First-principles data

Within r2SCAN meta-GGA, Ru_Ni in perovskite LaNiO3 in R-3c, #167 (doped with 12.5% ruthenium) is found to have a spin polarization near the Fermi level of 48.99 %, a net spin magnetic moment per cell of 12 Bohr magnetons and a maximum local spin moment of 1.771 Bohr magnetons.

an O3 Os1 Tl1(11-20) slab in R-3, #148 (8.2 Å thin film) was studied in GGA-PBEsol (remark: doubtful: the gap is so narrow that the bands may be crossed or inverted), where its calculated bandgap equals 0.09 eV.

Fe4 Ge3 Si5 in C2, #5 was studied in SCAN (remark: doubtful), where its CBM effective mass equals 7.78 m0.

Within MACE-MPA-0 (machine-learned potential), Ta2NbWCo2 in Fmm2 is found to have a mean atomic volume of 15.2 A^3/atom.

Within GGA-PBEsol, Al1 Ru2 Si1 in P4/mmm, #123 is found to have a bulk modulus K of 248 GPa.

The (100) surface of YZrBi in I4/mmm (4.3 Å film) was studied in HSE03+SOC, where its calculated bandgap equals 0.00 eV.

Neutral Mg_Ag in Ag1 La5 Mg4 in P4/mmm, #123 (40-atom cell, chemical potentials of the pure elements) was studied in GGA-PBEsol, where its defect formation enthalpy ΔHf equals 0.47 eV.

Mn_Hf in Al3 Hf2 Ni1 in R-3m, #166 (substituted fraction x = 1/8) was studied in r2SCAN meta-GGA (remark: doubtful: the run may have ended in a false, metastable or unconverged electronic or spin state), where its lattice parameter along the a axis equals 5.174 Å, its unit cell dimension c equals 12.11 Å, its mean dopant–neighbour distance over the 16 closest atoms equals 2.981 Å and its per-atom volume change ΔV/V0 equals -2.773 %.

Within HSE06 hybrid DFT, As1 P3 Si2 Zn2 in C2, #5 is found to have a mixing energy relative to ZnSiP2 and ZnSiAs2 in the I-42d structure of 4.265 meV per atom.

Within r2SCAN+D3(BJ)-ATM, Na9Ta2VTe12 in P3m1 is found to have a mean atomic volume of 31.0 A^3/atom.

Within r2SCAN meta-GGA, Se_Te in Nb3 Te1 in Pm-3n, #223 (doped with 6.25% selenium) is found to have a lattice parameter along the a axis of 5.261 Å, a mean dopant–neighbour distance over the 12 closest atoms of 2.908 Å and a per-atom volume change ΔV/V0 of -0.544 %.

WPt2Ni2 in C2/m was studied in HSE06 hybrid DFT, where its calculated bandgap equals 0.00 eV.

Within BEEF-vdW, Sc2PdCu2 in P4/mbm (remark: doubtful: it includes the strain energy of another functional's geometry) is found to have an E_form of -0.40 eV atom⁻¹.

Within PBE0, C1 Na1 Np1 O5 in Pmn21, #31 is found to have a calculated energy gap between occupied and unoccupied states of 4.787 eV and a maximum local spin moment of 1.562 Bohr magnetons.

Within r2SCAN meta-GGA, C1 N1 Nb1 Ti1 in P-6m2, #187 is found to have an E_form of -1.16 eV atom⁻¹.

Within PBEsol+DMFT, a wolframite-type FeMoO4(001) slab (7.3 Å thin film) is found to have a largest local d moment surviving at long times in the paramagnet of 3.762 Bohr magnetons and a largest instantaneous d-shell magnetic moment of 3.799 Bohr magnetons.

Neutral Y_i in Au1 Cu1 Mg3 Pd1 Y3 in P3, #143 (27-atom cell, chemical potentials of the pure elements) was studied in r2SCAN meta-GGA (remark: doubtful: a label or description may not fit the structure that was computed), where its defect formation enthalpy ΔHf equals 2.96 eV.

Within HSE06 hybrid DFT, Ca2 Co1 Ru1 Sn4 in Pm, #6 is found to have a near-Fermi-level density of states (DOS, window half-width ≈ 0.4 eV) of 0.398 states/eV per atom.

a Pd1 Rh1 Y1 Zn1(110) slab in F-43m, #216 (9.1 Å thin film) was studied in HLE17, where its WF equals 3.65 eV.

Ir3 W1 in Pm-3m, #221 was studied in r2SCAN meta-GGA, where its E_form equals -0.29 eV atom⁻¹.

Within rev-vdW-DF2, Mg2AlGaTe2Se3 in C2/m is found to have an average nearest-neighbor distance around Ga (CN = 4) of 2.559 Å and an average nearest-neighbor distance around Al (CN = 4) of 2.522 Å.

Within GGA-PBEsol, Mo3 V1 in Fm-3m, #225 is found to have a bulk modulus K of 263 GPa.

Within r2SCAN+D3(BJ), neutral C_i in O6 Ti1 V3 in R3m, #160 (supercell of 30 atoms) (remark: doubtful) is found to have a near-Fermi-level density of states (DOS, window half-width ≈ 0.4 eV) of 0.319 states/eV per atom, a spin polarization near the Fermi level of 3.89 %, a net spin magnetic moment per cell of 0.334 Bohr magnetons and a maximum local spin moment of 1.603 Bohr magnetons.

Within GGA-PBEsol, Cd_Ga (site 1 of 3) in Al1 As2 Ga1 in P3m1, #156 (substituted fraction x = 1/12) is found to have a substitutional energy of 1.14 eV.